According to PBEsol, Ba2SnTiO6 (P4mm) (remark: doubtful) has an orientationally averaged effective hole mass (harmonic average) of 1.108 m_e.
According to PBE, SrPbZr2O6 (Pmm2) (-3.6% strain along [010], no Poisson relaxation) (remark: doubtful) has an orientationally averaged effective hole mass (harmonic average) of 2.117 m_e.
According to PBE, YTlOSe (Pmm2) (+1.6% equibiaxial strain in (010), other strain components zero) (remark: doubtful) has an orientationally averaged effective hole mass (harmonic average) of 0.607 m_e.
According to PBEsol, kyawthuite (BiSbO4) (C2/c) has an orientationally averaged effective hole mass (harmonic average) of 4.300 m_e.